DFT results

We ran optB88-vdW//rev-vdW-DF2 on the elementary step H2* → 2H* on Mo(110) with a Cl precoverage of 8.9 × 10¹⁴ atoms/cm² (supercell area of 1.12 nm²) (remark: the same calculation in rev-vdW-DF2 missed its lab check on clean surfaces' barriers; the layer rearranges into a higher form than its reference, and a lower one may exist) and found that its reverse barrier referenced to the products adsorbed separately is 0.89 eV.

When the dissociation of adsorbed CCHC to adsorbed CHC and C on the Rh(111) surface with atomic oxygen preadsorbed at a coverage of 13.9 nm⁻² (supercell area of 1.01 nm²) is calculated with optB88-vdW//rev-vdW-DF2 (remark: the same calculation in rev-vdW-DF2 missed its lab check on clean surfaces' barriers; an adsorbed atom has sunk below the surface; the saddle has no imaginary mode on a rigid slab; the surface itself rearranges; the layer rearranges into a higher form than its reference, and a lower one may exist; the barrier may be too low, as DFT didn't follow the whole path), the reverse barrier referenced to the products adsorbed separately is 1.90 eV.